low-cristobalite SiO2(101) (single-silanol coverage: 4.9 nm⁻²), band of the Si-O stretch of OH bonded to Si (the higher in wavenumber of 2 such; one mode per cell) at the reacting site after the step Zn-O-H* + Hf(NMe2)4 → Zn-O-Hf(NMe2)3* + HNMe2 (earlier: ZnMe2 binds at O-H and loses Me as CH4, then H2O replaces the grafted group's Me with OH, releasing CH4), 1.6 nm² cell by rev-vdW-DF2 (remark: not checked against measurements; the product may have lower forms) → IR band intensity per simulation cell (electric field along the surface normal) 88 km/mol
Cl adsorbed on clean Ir(100), coverage 6.8 nm⁻², reaction 1/2 Cl2(g) → Cl(surface), 1.18 nm² cell by r2SCAN+rVV10 (remark: this method missed its lab check) → mean reaction energy between zero coverage and this coverage -2.31 eV, mean reaction energy between 3.4 nm⁻² and this coverage -2.27 eV
a-InGaZnO4 (6.9 OH/nm²), band of the symmetric N-C stretch of CH2 bonded to C and N (mixed with the C-C stretch of CH3 bonded to C; rock of CH3 bonded to C; the higher in wavenumber of 2 such; one mode per cell) at the reacting site before the step O-SiH2(NEt2)* + H2O → O-SiH2(OH)* + HNEt2 (earlier: SiH2(NEt2)2 binds at O-H and loses NEt2 as HNEt2), 1.2 nm² cell by r2SCAN+rVV10 (remark: not checked against measurements; one small patch, and a learned potential made the glass) → IR band intensity per simulation cell (electric field along the surface normal) 22 km/mol
bare GaN(10-10), band of the Ga-N stretch of N bonded to three Ga and Hf (mixed with the antisymmetric Hf-N stretch of N bonded to three Ga and Hf; symmetric Ga-N stretch of N bonded to three Ga and Hf; the lower in wavenumber of 2 such; one mode per cell) at the reacting site after the step HfCl4 → HfCl3* + Cl*, 1.0 nm² cell by r2SCAN+rVV10 (remark: the product may have lower forms) → harmonic frequency 457 1/cm
adsorbed CH3C(C)CH2 on Al/Ru-terminated RuAl(110) by rev-vdW-DF2 → nearest surface Ru distance from adsorbate C 1.88 Å, nearest surface Al distance from adsorbate C 2.53 Å, longest carbon-carbon bond length in the adsorbate 1.51 Å, d_max(C-H) within the adsorbate 1.10 Å
transition state for the gas-phase protolysis reaction Hf(OH)3F + H2O → Hf(OH)4 + HF, singlet path by ωB97X-D3(BJ) → H-F distance (forming bond) 1.08 Å, Mayer bond order of the developing hydrogen–fluorine bond 0.59
alpha-quartz GeO2 (space group P3121), vacancy of O next to interstitial H, charge -1, atom: O with 1 H at 0.97 Å, 2 Ge at 2.01 to 2.02 Å and 2 O at 2.52 to 2.53 Å, part of the defect by PBEsol ΔSCF on r2SCAN geometries (remark: such values missed their lab check) → change in oxygen 1s binding energy from its perfect-crystal value -0.87 eV
amorphous HfO2 with 6.7 OH per nm², band of the O-H stretch of hydrogen-bonded OH bonded to two Hf (the higher in wavenumber of 2 such; one mode per cell) at the reacting site after the step O-H* + MoO2Cl2 → O-MoO2Cl* + HCl, 1.2 nm² cell by PBEsol (remark: such values missed their lab check in r2SCAN+rVV10; one small patch, and a learned potential made the glass; the product may have lower forms) → harmonic frequency 3380 1/cm
β-Si3N4(0001) terminated with 6.0 NH2 and 6.0 NH groups per nm², reaction Ga-N-H* + AlMe3 → Ga-N-AlMe2* + CH4 (next cycle's ligand exchange; following N-H* + GaMe3 → N-GaMe2* + CH4 and then N-GaMe2* + NH3 → N-GaMe(NH2)* + CH4 and then N-GaMe(NH2)* + NH3 → N-Ga(NH2)2* + CH4; the grafted Ga is bonded to one N and one NH2 of the surface), 1.50 nm² cell by HSE06-D3(BJ)//r2SCAN+rVV10 (remark: not checked against measurements) → adsorption energy E_ads of the reactant (negative = exothermic) -1.89 eV, ΔE from infinitely separated reactants to infinitely separated products -1.30 eV, overall reaction energy at the most favourable site found (isolated reactants → isolated products) -2.02 eV, reaction energy ΔE_r before product desorption, referenced to the separated reactants -1.43 eV, volatile by-product desorption energy 0.13 eV
Ru (space group Fm-3m), in tension along [221], other stresses relaxed by PBEsol (remark: past the first instability in r2SCAN) → true stress at 5% elongation 24.0 GPa, true stress at 7.5% elongation 32.7 GPa, true stress at 10% elongation 39.4 GPa, true stress at 12.5% elongation 43.5 GPa, true stress at 15% elongation 44.5 GPa, true stress at 16.2% elongation 43.8 GPa
gas-phase reaction Hf(NiPr2)(OMe)3 → Hf(OMe)3 + NiPr2 by a collision-limit estimate on PBE0-D3(BJ) (remark: not checked against measurements) → upper bound on log10(k∞/s⁻¹) at 200 °C -18.8, upper bound on log10(k∞/s⁻¹) at 300 °C -11.8, upper bound on log10(k∞/s⁻¹) at 400 °C -7.0
normal C–C bond with one extra Cl close to the SiO2/4H-SiC interface on the polar faces (model 4), 1.1 Å into the 4H-SiC from interface 1, the Si face, (0001), of 4H-SiC against SiO2 by r2SCAN (remark: one site in one model; the passivant doesn't stay bonded at the defect; its depth differs with its charge; not checked against measurements) → defect passivation energy (products minus reactants) for a molecular Cl2 reservoir, with E_F midway between the VBM and CBM of 4H-SiC 0.60 eV, HCl-based passivation reaction energy with 1/2 H2 by-product (negative if exothermic), Fermi energy at mid-gap of 4H-SiC 1.57 eV
diamond cubic Si, complex of a substitutional Au impurity and a substitutional C impurity (AuSi–CSi), net spin 0 μB at charge +1 and 1 μB at charge 0 by r2SCAN (remark: from an extrapolated curve; such values missed their lab check) → ΔE_rel at q = 0, initial geometry q = +1 0.06 eV, S (q = 0, from the q = +1 geometry) 2.8
Rh (space group Fm-3m), cleavage through a sheet of Cd on Rh sites in the (111) plane, 4.0 Cd per nm² or 1 per 4 primitive cells of the plane, neutral cell, cut between atomic planes 2.19 Å apart by r2SCAN (remark: this method missed its lab check; r2SCAN probably overstates the clean faces' magnetism) → segregation energy per Cd atom from the bulk to the relaxed fracture surface (negative for an embrittler) -1.18 eV, relative shift of the relaxed separation work from the pure-crystal value -16.7 %
monoclinic ZrO2, complex of Zr-site Al and a missing O atom (AlZr–VO), charge +2, spin 1/2, on the O site with 3 Zr at a mean 2.09 Å, about C1 symmetry, nucleus: Al with 5 O at 1.85 to 1.91 Å, part of the defect, 1.86 Å from the atom with the most spin by DD-PBE0 on HSE06 geometries (remark: the isotropic part lacks core polarization) → isotropic hyperfine parameter a for ²⁷Al -28.3 MHz, b(²⁷Al) = (A_∥ − A_iso)/2 1.27 MHz
In-Ga-Zn oxide (amorphous, 3:2:1 metal atomic ratio), Ga atom (bonded to 4 O; 2.52 Å from the defect) at interstitial H (charge -1; as a hydroxyl; nearest metals Ga at 2.4 Å, Ga at 2.5 Å, Zn at 2.5 Å, In at 2.7 Å and In at 2.7 Å) by r2SCAN (remark: not checked against measurements; a learned potential made the glass; it may ionize in a larger cell; metals trap two of the electrons, and in HSE06 such forms are almost never as stable as charge +1; without the cell's charged background, about 0.2 eV higher per unit of positive charge; with the core hole its sign may differ) → initial-state Ga 1s core-level shift (CLS) from the mean Ga binding energy in the defect-free film -0.42 eV, initial-state contribution to the Ga 1s binding energy shift, referenced to the same atom with no defect present -0.03 eV
zinc-blende ZnSe, Se-site As (AsSe), net spin 0 μB at charge +1 and 1 μB at charge 0 by DD-r2SCAN (remark: one vibration describes it poorly; from an extrapolated curve; such values missed their lab check) → S (q = +1, from the q = 0 geometry) 22
alpha-BeO, O-site F (FO), net spin 0 μB at charge -1 and 1 μB at charge -2 by HISS (remark: one charge is never the lowest (negative U)) → mass-weighted structural difference ΔQ = (Σ m_i ΔR_i²)^½ between charge states -1 and -2 1.98 amu^½ Å, maximum ionic displacement between the -1 and -2 charge states 0.39 Å
the gas-phase dissociative ionization e⁻ + TaCl4(Me-amd) → TaCl4⁺ + Me-amd + 2 e⁻, Me-amd: N,N'-dimethylacetamidinato by B2GP-PLYP-D3(BJ)//ωB97X-D3(BJ) (remark: not checked against measurements) → E_th (thermochemical, 0 K) 11.46 eV
an O vacancy with 2 N in place of 2 O beside it near the interface of amorphous ZrO2 on amorphous Al2O3, 0.1 Å into the amorphous Al2O3 from interface 1 by TASK (remark: one site in one model; involves a charge at which two N have bonded as N2 or its anion; a nearby site is lower; a lower state of another sort isn't counted; includes a wider rearrangement of the stack; an unsure charge correction; the same calculation in HSE06 missed its lab check) → thermodynamic transition level ε(+6/+4) relative to the valence band maximum of amorphous ZrO2 1.57 eV
TiBr4/SiH2I2 thermal ALD of TiSi2 on Si/Ti-terminated C54-TiSi2(131) (a < b < c axes), doses: 10 Pa for 2 s then 100 Pa for 10 s, with 5 s purges by a mean-field microkinetic model on r2SCAN+rVV10//rev-vdW-DF2 (worse than guessing on published processes) (remark: this model missed its lab check; some by-products' volatility is assumed; no growth of TiSi2; that may be false, as this functional puts deposition too far uphill) → net Si GPC at 100 °C 0.00 atoms/nm², net Ti GPC at 100 °C 0.00 atoms/nm², net Si GPC at 200 °C 0.00 atoms/nm², net Ti GPC at 200 °C 0.00 atoms/nm², net Si GPC at 300 °C 0.00 atoms/nm², net Ti GPC at 300 °C 0.00 atoms/nm²
hydroxylated α-Al2O3(0001), with 15.3 bridging OH per nm², C atom (in a molecule with no bond to the surface; bonded to 2 H, N and C) of intact adsorbed (3-aminopropyl)triethoxysilane, coverage 0.73 per nm² by r2SCAN ΔSCF on r2SCAN+rVV10 geometries (remark: not checked against measurements) → core-level C 1s binding-energy shift (relative to C bonded to 2 H, N and C in gaseous APTES) -0.26 eV, initial-state part of the C 1s shift (relative to C bonded to 2 H, N and C in gaseous APTES) 0.49 eV, final-state (screening) part of the C 1s shift (relative to C bonded to 2 H, N and C in gaseous APTES) -0.75 eV
lone Pt adatom on pristine Ge(100) (asymmetric dimers, p(2×2) periodicity) by r2SCAN+rVV10 (remark: this method missed its lab check on metal adatoms; a lower site may have been missed; one such structure, met by chance) → adsorption energy vs. the gas-phase atom in the incorporated or restructured geometry -5.711 eV
zinc-blende GaAs (space group #216), complex of Ga-site B and H in an interstitial position (B_Ga–H_i), charge -1, C3v symmetry, atom: the defect's H, with 1 B as neighbours by r2SCAN → ω_E (stiffest axis, all other atoms clamped) 2360 1/cm, Einstein wavenumber along the intermediate principal axis (all other atoms fixed) 986 1/cm, lowest vibrational wavenumber from the single-atom partial Hessian (all other atoms frozen) 985 1/cm
a-In-Ga-O (cation ratio In:Ga = 1:5), O atom (bonded to 1 In and 2 Ga; to 2 Ga without the defect; 2.67 Å from the defect) at interstitial H (charge -1; as H on metal; nearest metals In at 1.7 Å, Ga at 2.3 Å, Ga at 2.7 Å, Ga at 2.9 Å and Ga at 3.0 Å) by r2SCAN (remark: not checked against measurements; a learned potential made the glass; usually not the lowest form at this charge; includes a lasting rearrangement of the glass; without the cell's charged background, about 0.2 eV higher per unit of positive charge; with the core hole its sign may differ) → initial-state O 1s core-level shift (CLS) from the mean O binding energy in the defect-free film -0.97 eV, initial-state contribution to the O 1s binding energy shift, referenced to the same atom with no defect present 0.52 eV
4H-SiC (P63mc) with O on 2.78% of the Si sites (1.3×10²¹ cm⁻³), periodic array of neutral dopants, site beside 4 C (hexagonal), at the undoped r2SCAN lattice, site symmetry m, no spin-orbit coupling by r2SCAN (remark: not checked against measurements; another form is close in energy, and other methods may prefer it) → O contribution to the conduction band minimum 1.5 %, conduction-band-edge spin splitting ΔE_c (minority − majority) 0.031 eV
near-interfacial O_i defect in an a-HfO2/a-InGaZnO4 stack, 0.8 Å into the amorphous HfO2 from interface 2, bonded to 1 Hf + 1 In + 1 O at charge 0, bonded to 3 Hf + 1 In at charge -2 by HSE06 (remark: one site in one model) → M_tot (spin) for charge state -2 0.00 Bohr magnetons, length of the shortest bond formed by the O atom, with In, charge state -2 2.106 Å, IAO partial charge on O (charge state -2) -0.78 e
wurtzite Al0.75Sc0.25N doped with O (6.25% of anion sites), charge-compensated by cation vacancies (2.08% of cation sites), (0001) film at +3% biaxial strain, one quasi-random Al35Sc12N45O3 cell, uniform polarization reversal through the layered hexagonal structure by PBEsol (remark: the same calculation in r2SCAN+rVV10 missed its lab check; real films switch at far lower fields) → forward intrinsic coercive field (maximum-slope estimate from the switching path) 10.8 MV/cm, theoretical intrinsic coercivity from the steepest slope of the polarization-reversal path, backward 9.6 MV/cm
borosilicate glass with four B to 15 Si (modelled as Si30B8O72), one H2O molecule by transition-state theory on rev-vdW-DF2 on r2SCAN+rVV10 geometries (remark: not checked against measurements; the glass is a bond-switching model; uncertain by an order of magnitude or more; a real film may be far more permeable; in some cells what the saddle joins is unconfirmed, or the barrier is only a lower bound for its path, or a lower path may be missing) → log10 P (P in mol m⁻¹ s⁻¹ Pa⁻¹, dilute gas, 200 °C, median of 5 cells) -19.6, log10 P (P in mol m⁻¹ s⁻¹ Pa⁻¹, dilute gas, 400 °C, median of 5 cells) -18.5, log10 P (P in mol m⁻¹ s⁻¹ Pa⁻¹, dilute gas, 900 °C, median of 5 cells) -17.3
zinc-blende InP (space group F-43m), Be on In's site next to O on P's site, in its lowest form at each charge by HSE06 → ΔE^f (q = 0, hydrostatic, ΔV/V_0 = -1.5%) -208 meV, ΔE^f (q = 0, hydrostatic, ΔV/V_0 = +1.5%) 196 meV, change in defect formation energy at -2% biaxial strain in the (001) plane, most favorable orientation, charge state 0 -273 meV, change in defect formation energy at +2% biaxial strain in the (001) plane, most favorable orientation, charge state 0 230 meV, change in defect formation energy at -1% strain under uniaxial stress along [110] for charge state 0, most favorable orientation -107 meV, change in defect formation energy at +1% strain under uniaxial stress along [110] for charge state 0, most favorable orientation 14 meV
reaction AlH3(N(CH3)3)* → AlH3* + N(CH3)3* on Al-terminated Al3Ta(110) precovered with 7.2 Cl per nm², 1.4 nm² cell by harmonic transition-state theory on RPBE//rev-vdW-DF2 (remark: the surface itself rearranges; an adsorbed state may be short-lived; the layer has a lower arrangement that the search missed; may include a further rebuilding of the surface; may be too fast, as any rise to the separated fragments isn't counted; further bonds break past the saddle) → base-10 logarithm of the forward reaction rate constant in s⁻¹ at 200 °C 6.0, base-10 logarithm of the forward reaction rate constant in s⁻¹ at 300 °C 7.4, base-10 logarithm of the forward reaction rate constant in s⁻¹ at 400 °C 8.4
aqueous conversion of [Cd(SO4)2(H2O)4]²⁻ (octahedral, singlet, ligand bound by 2 sulfuryl O) to [Cd(SO4)2(H2O)5]²⁻ (pentagonal bipyramidal, singlet, ligand bound by 2 sulfuryl O), balanced by liquid water; ligand, in any protonation state: sulfate by r2SCAN-D4/SMD//B3LYP-D4 with no outer waters (remark: not checked against measurements) → Gibbs energy change under standard-state conditions at 25 °C 17.3 kJ/mol